First-principles data

Calculations on PbMg<sub>5</sub>SeTe<sub>5</sub> (space group P3m1) with GGA-PBE yield an electron band mass of 0.82 m_0.

Calculations on a 2D sheet of Hf<sub>4</sub>ZrS<sub>10</sub> (+1% uniaxial strain in its plane, at right angles to a shortest lattice vector) with PET-MAD-S 1.6 (machine-learned potential) yield a strain energy of 0.866 meV atom⁻¹ and a uniaxial stress (tension positive) of 0.710 N/m.

With PET-OMat-S (machine-learned potential), we obtain for CaZrNi10 (space group P6/mmm) a volume per atom of 13.1 Å^3/atom.

Calculations on Ga<sub>2</sub>PAs (space group P-4m2) (-0.5% biaxial strain in the (100) plane) with GGA-PBE yield a computed minimum direct band gap of 0.781 eV. Experimentally, GaP0.5As0.5 (alloy, F-43m) has a smallest direct gap of 2.04 eV (polycrystal, 1e+17 carriers per cm³, 300 K, electroreflectance).